Calculated properties

Q: What does HSE06 give for an antimony substitutional on zinc (Sb<sub>Zn</sub>) in Mg1 Se4 Zn3 in P-43m (ordered alloy)?
A: The distance between Sb and its nearest neighbor Se in the 0 charge state is 2.73 Å, the off-centre displacement of the Sb atom at charge 0 is 0.76 Å, the distance between Sb and its nearest neighbor Zn in the -1 charge state is 2.66 Å and the off-centre displacement of the Sb atom at charge -1 is 0.79 Å.